Crystal & Space group & Case & Method & Remark & Result \\
\hline
nickel disilicide & Fm$\bar{3}$m & H interstitial, another low site, H next to 1 Ni and 2 Si, 1.39 Å from the nearest ideal Si site & r²SCAN & - & lowest of the three local vibrational mode energies of H (host atoms fixed) 43 meV; H vibrational energy ħω (middle of three modes, frozen host lattice) 164 meV; highest of the three localised-mode energies of hydrogen (frozen host) 183 meV \\
TiTaN$_{2}$ & I4$_{1}$/amd & interstitial H diffusion, at the highest saddle for diffusion in three dimensions, H next to 1 Ti and 1 Ta and 2 N & r²SCAN & the real crystal is probably full of vacancies, unlike this ideal one & lower local-mode energy ħω_⊥ of hydrogen transverse to the path (frozen host) 137 meV; ħω of H (stiffer of two modes perpendicular to the path, fixed host) 318 meV \\